First-principles data

tetragonal CrMoO6 (P4/mmm), at 7.5 GPa; MACE-MPA-0 (machine-learned potential); cell volume per atom: 13.0 Å3/atom
cubic UPt4Sn (F-43m); r2SCAN; total magnetic moment per atom: 0.39 μB/atom
Fe2NiB (I-4), +4.5% uniaxial strain along [100], other dimensions held; r2SCAN; total magnetic moment per atom: 1.43 μB/atom
Cu2Te (Cmcm), +2% biaxial strain in the (010) plane; rVV10; N(E) within ~0.2 eV of EF: 0.442 states/eV per atom; strain energy: 1.724 meV/atom; average of the two in-plane principal stresses (tension taken as positive): 0.673 GPa
monoclinic Pt2NiAgCo8 (P2/m), uniaxial strain ε = -1% along [010]; PET-OMat-S (machine-learned potential); cell volume per atom: 12.3 Å3/atom
SrMg3PbN4 (Cm); HSE12; calculated band gap Eg: 1.67 eV
monoclinic ordered In0.75Ga0.25Te0.25Se0.75 (Pm), Pm ordering, 28% unlike pairs; rev-vdW-DF2; formation energy: -0.42 eV per atom
tetragonal Rb5CuO2Te (P4/mmm); PBEsol; lowest zone-centre optic mode frequency (negative when imaginary): 44.98 cm^-1
tetragonal Tl2TeCl4Br2 (I4/mmm); vdW-DF-cx; cell volume per atom: 30.0 Å3/atom
Zr2WSi2 (P4/mbm); TM; cell volume per atom: 16.8 Å3/atom
tetragonal Na2I3BrF2 (I4mm); PBEsol; bulk elastic modulus: 17 GPa
monoclinic SrGe2Br6 (C2/m); rev-vdW-DF2; hole effective mass mh* harmonically averaged over directions: 1.169 m0; median optical excitation energy: 5.061 eV
PbAl2O4 (P21/m); AM05; calculated band gap Eg: 2.76 eV
tetragonal Y2Ni3MnGe4 (P-4m2); PBEsol; N(E) within ~0.2 eV of EF: 0.550 states/eV per atom; spin polarization near EF: 13.96 %; maximum site-projected spin moment: 2.546 Bohr magnetons
MnPd2In (Fm-3m), +2% biaxial strain in the (001) plane; PBEsol; mass per unit volume: 10.08 g/cm^3; average nearest-neighbor distance: 2.737 Å; shortest In–neighbor distance in the first coordination shell: 2.737 Å; longest In bond length in the first coordination shell: 2.737 Å; perpendicular strain ε⊥ along the (001) normal: -3.468 %
trigonal NbSn3S3Se5 (P3m1), at 1 GPa; rMGGAC; N(E) within ~0.4 eV of EF: 0.297 states/eV per atom
HfPd8 (I4/mmm), +2% uniaxial strain along [001]; r²SCAN+SOC; N(E) within ~0.2 eV of EF: 0.896 states/eV per atom; strain energy: 1.898 meV/atom; uniaxial stress (tension positive): 1.801 GPa
tetragonal TaAg6Sb (P4/mmm); optB86b-vdW (remark: doubtful: it includes the strain energy of another functional's geometry); formation energy: 0.28 eV per atom
rhombohedral BiVCl6 (R-3), [0001] axis strained by +2%, remaining dimensions unchanged; HSE06; calculated band gap Eg: 2.57 eV
monoclinic MnGeTe4 (C2/m); HSE06 (remark: doubtful: it includes the strain energy of another functional's geometry); formation energy: -0.10 eV per atom
Sc4SnC2Se (P-6m2); PET-OMat-S (machine-learned potential); formation energy: -0.95 eV per atom
FeB-type MnB (Pnma), -0.75% biaxial strain in the (010) plane; PBEsol+DMFT; calculated band gap Eg: 0.00 eV; vs measured: unstrained MnB (Pnma): band gap 0 eV (a metal, no gap)
monoclinic RuCuAl4 (C2/m), uniaxial strain ε = -3% along [100]; PBEsol; cell volume per atom: 13.7 Å3/atom
tetragonal Au2AgSb (P4/mmm); PET-MAD-S 1.6 (machine-learned potential) (remark: without LO-TO splitting); highest-frequency Γ mode without LO–TO splitting: 152 cm^-1